Calculated properties

[PBEsol+SOC + Landauer transport] bcc Ta(110) / L12 Al3Sc(111) junction, listed bottom to top, common cell with 23:6 surface unit cells, peak strain 1.9%, successive crystals' close-packed directions rotated 9° (remark: the same calculation in r2SCAN missed its lab check on sharp joins of pure metals; an idealized interface): specific resistance (resistance × area) = 1.40 fΩ m², mean electron reflectivity seen from the lower Ta = 77.8 %, R̄ (incident from the upper Al3Sc) = 29.8 %, conductance per area from the Landauer formula = 0.3848 ×10¹⁵ S/m²
[r2SCAN + Landauer transport] Σ5(310) symmetric tilt grain boundary with tilt axis [001] in fcc iridium (remark: this method missed its lab check; may not be converged): specific resistance (resistance × area) = 0.792 fΩ m², ⟨R⟩, average electron reflection probability = 61.8 %, conductance per area from the Landauer formula = 0.7800 ×10¹⁵ S/m²
[PBEsol + Landauer transport] the bcc W(110) / Pd3Si-terminated Fe2P-type Pd2Si(0001) junction, listed from the bottom up, matched at 21:4 surface cells, strained by up to 1.9%, each crystal's close-packed rows turned from the last one's by 14° (remark: the same calculation in r2SCAN missed its lab check on sharp joins of pure metals; an idealized interface; may not be converged): specific resistance (resistance × area) = 3.06 fΩ m², mean electron reflectivity seen from the lower W = 76.0 %, R̄ (incident from the upper Pd2Si) = 55.3 %, conductance per area from the Landauer formula = 0.2144 ×10¹⁵ S/m²
[r2SCAN + Landauer transport] asymmetric (0 0 -1)/(0 2 -3) GB with 42° misorientation in FeB-type TiSi (remark: this method missed its lab check on pure metals' clean boundaries; sensitive to the cell, as the crystal has few channels; may not be converged): specific resistance (resistance × area) = 8.18 fΩ m², average electron reflection coefficient, incident from the (0 0 -1) grain = 64.9 %, average electron reflection coefficient, incident from the (0 2 -3) grain = 66.7 %, conductance per area from the Landauer formula = 0.08038 ×10¹⁵ S/m²
[r2SCAN + Landauer transport] Ir/TaN/Ir sandwich with fcc (111) metal and a 7-plane, Ta-terminated B1 TaN(111) interlayer, bottom-to-top order, 4:3:4 commensurate interface supercell (surface cells per layer), max. strain 0.7%, layer-to-layer twist of close-packed rows 30°, then 30°, top electrode twinned with respect to the bottom one (remark: this method missed its lab check on sharp joins of pure metals; an idealized interface): specific resistance (resistance × area) = 1.25 fΩ m², ⟨R⟩, average electron reflection probability = 70.2 %, conductance per area from the Landauer formula = 0.5602 ×10¹⁵ S/m²
[PBEsol + Landauer transport] hcp Ru(0001) / 7 H atoms nm⁻² / hcp Ru(0001), bottom-to-top order, close-packed directions parallel (remark: the same calculation in r2SCAN missed its lab check on sharp joins of pure metals; an idealized interface): specific resistance (resistance × area) = 0.0732 fΩ m², ⟨R⟩, average electron reflection probability = 10.9 %, conductance per area from the Landauer formula = 1.489 ×10¹⁵ S/m²
[r2SCAN + Landauer transport] the fcc Cu(111) / about 5 Å of melt-quenched TaN / fcc Cu(111) junction, the lowest in energy of 3 small samples, listed from the bottom up, close-packed rows parallel, the two leads aligned (remark: this method missed its lab check on sharp joins of pure metals; a learned potential made the glass; the film has reacted with the leads): specific resistance (resistance × area) = 2.07 fΩ m², ⟨R⟩, average electron reflection probability = 69.8 %, conductance per area from the Landauer formula = 0.3372 ×10¹⁵ S/m²
[PBEsol+SOC + Landauer transport] asymmetric 35.4° grain boundary (1 -4 1)/(-11 -4 5) (Σ27) in fcc Au (remark: the same calculation in r2SCAN missed its lab check; a form of nearly equal energy has another resistance): specific resistance (resistance × area) = 0.261 fΩ m², average electron reflection coefficient, incident from the (1 -4 1) grain = 19.0 %, average electron reflection coefficient, incident from the (-11 -4 5) grain = 18.3 %, conductance per area from the Landauer formula = 0.7124 ×10¹⁵ S/m²
[PBEsol + Landauer transport] bcc Mo(001) / Ru-terminated CsCl-type RuAl(001) junction, lowest layer listed first, strain within 2.8%, close-packed rows parallel (remark: the same calculation in r2SCAN missed its lab check on sharp joins of pure metals; an idealized interface): specific resistance (resistance × area) = 3.48 fΩ m², ⟨R⟩, average electron reflection probability = 82.3 %, conductance per area from the Landauer formula = 0.2366 ×10¹⁵ S/m²
[LAK + Landauer transport] the fcc Rh(001) / 4 atomic planes of rock-salt TiN(001) / fcc Rh(001) junction, listed from the bottom up, matched at 5:4:5 surface cells, strained by up to 0.3%, each crystal's close-packed rows turned from the last one's by 27° then 27° (remark: the same calculation in r2SCAN missed its lab check on sharp joins of pure metals; an idealized interface): specific resistance (resistance × area) = 2.71 fΩ m², ⟨R⟩, average electron reflection probability = 86.6 %, conductance per area from the Landauer formula = 0.3201 ×10¹⁵ S/m²
[r2SCAN + Landauer transport] Σ9 (221)[1-10] symmetric tilt grain boundary in fluorite CoSi2 (remark: this method missed its lab check on pure metals' clean boundaries): specific resistance (resistance × area) = 1.97 fΩ m², ⟨R⟩, average electron reflection probability = 61.6 %, conductance per area from the Landauer formula = 0.3122 ×10¹⁵ S/m²
[LAK + Landauer transport] [1-10] Σ3 asymmetric tilt GB of face-centered cubic Cu, boundary plane (331)/(5 5 11) (remark: the same calculation in r2SCAN missed its lab check): specific resistance (resistance × area) = 0.0989 fΩ m², average electron reflection coefficient, incident from the (331) grain = 11.3 %, average electron reflection coefficient, incident from the (5 5 11) grain = 9.06 %, conductance per area from the Landauer formula = 1.026 ×10¹⁵ S/m²
[PBEsol+SOC + Landauer transport] Σ51 (117)[1-10] symmetric tilt grain boundary in bcc W (remark: the same calculation in r2SCAN missed its lab check): specific resistance (resistance × area) = 1.24 fΩ m², ⟨R⟩, average electron reflection probability = 50.2 %, conductance per area from the Landauer formula = 0.4060 ×10¹⁵ S/m²
[LAK + Landauer transport] (10-11) symmetric tilt grain boundary about the [1-210] axis in hcp Zr (remark: the same calculation in r2SCAN missed its lab check): specific resistance (resistance × area) = 2.63 fΩ m², ⟨R⟩, average electron reflection probability = 56.5 %, conductance per area from the Landauer formula = 0.2147 ×10¹⁵ S/m²
[LAK + Landauer transport] Σ5 (001) twist grain boundary in fluorite NiSi2 (remark: the same calculation in r2SCAN missed its lab check on pure metals' clean boundaries; a lower structure may exist): specific resistance (resistance × area) = 4.76 fΩ m², ⟨R⟩, average electron reflection probability = 70.1 %, conductance per area from the Landauer formula = 0.1471 ×10¹⁵ S/m²
[LDA + Landauer transport] hcp Ru(0001) / melt-quenched Ti2ON (thickness ≈ 10 Å) / hcp Ru(0001) trilayer, small samples, N = 3, lowest-energy one taken, film stack named from the bottom layer upward, close-packed directions parallel (remark: the same calculation in r2SCAN missed its lab check on sharp joins of pure metals; a learned potential made the glass; the film is partly ordered; its magnetic state is unsure): specific resistance (resistance × area) = 5.44 fΩ m², ⟨R⟩, average electron reflection probability = 90.2 %, conductance per area from the Landauer formula = 0.1657 ×10¹⁵ S/m²
[r2SCAN + Landauer transport] the Σ83 (992)[1-10] symmetric tilt grain boundary in bcc Mo (remark: this method missed its lab check; may not be converged): specific resistance (resistance × area) = 0.771 fΩ m², ⟨R⟩, average electron reflection probability = 47.5 %, conductance per area from the Landauer formula = 0.6163 ×10¹⁵ S/m²
[PBEsol + Landauer transport] Σ41 (910)[001] symmetric tilt grain boundary in fcc Al (remark: the same calculation in r2SCAN missed its lab check): specific resistance (resistance × area) = 0.186 fΩ m², ⟨R⟩, average electron reflection probability = 22.2 %, conductance per area from the Landauer formula = 1.197 ×10¹⁵ S/m²
[r2SCAN + Landauer transport] bcc Mo(110) / Ti-terminated C49 TiSi2(010) junction, bottom-to-top order, commensurate at 9:5 surface unit cells, ≤1.5% strain, close-packed directions aligned (remark: this method missed its lab check on sharp joins of pure metals; an idealized interface; may not be converged): specific resistance (resistance × area) = 7.82 fΩ m², mean electron reflectivity seen from the lower Mo = 91.8 %, R̄ (incident from the upper TiSi2) = 56.8 %, conductance per area from the Landauer formula = 0.09499 ×10¹⁵ S/m²
[r2SCAN + Landauer transport] the (30-34)[1-210] symmetric tilt grain boundary in hcp Ti (remark: this method missed its lab check): specific resistance (resistance × area) = 2.61 fΩ m², ⟨R⟩, average electron reflection probability = 62.2 %, conductance per area from the Landauer formula = 0.2383 ×10¹⁵ S/m²
[LAK + Landauer transport] the asymmetric 48.9° grain boundary (1 -4 0)/(-10 -2 7) (Σ51) in bcc Nb (remark: the same calculation in r2SCAN missed its lab check; may depend on the cell's size; a form of nearly equal energy has another resistance): specific resistance (resistance × area) = 0.771 fΩ m², average electron reflection coefficient, incident from the (1 -4 0) grain = 59.6 %, average electron reflection coefficient, incident from the (-10 -2 7) grain = 58.6 %, conductance per area from the Landauer formula = 0.7669 ×10¹⁵ S/m²
[LAK + Landauer transport] Al-terminated θ-CuAl2(110) / 7 atomic planes of Ti-terminated rock-salt TiN(111) / Al-terminated θ-CuAl2(110) junction, written from the bottom layer up, lattice-matched with 7:19:7 surface cells, strains up to 1.8%, close-packed rows misoriented by 10° at the lower interface and 10° at the upper (remark: the same calculation in r2SCAN missed its lab check on sharp joins of pure metals; an idealized interface; may not be converged): specific resistance (resistance × area) = 5.04 fΩ m², ⟨R⟩, average electron reflection probability = 81.7 %, conductance per area from the Landauer formula = 0.1622 ×10¹⁵ S/m²
[r2SCAN + Landauer transport] C11b-WSi2 (211) twin (remark: this method missed its lab check on pure metals' clean boundaries; sensitive to the cell, as the crystal has few channels): specific resistance (resistance × area) = 10.7 fΩ m², ⟨R⟩, average electron reflection probability = 59.5 %, conductance per area from the Landauer formula = 0.05539 ×10¹⁵ S/m²
[LAK + Landauer transport] C11b-MoSi2 (311) twin (remark: the same calculation in r2SCAN missed its lab check on pure metals' clean boundaries; sensitive to the cell, as the crystal has few channels): specific resistance (resistance × area) = 15.0 fΩ m², ⟨R⟩, average electron reflection probability = 61.2 %, conductance per area from the Landauer formula = 0.04074 ×10¹⁵ S/m²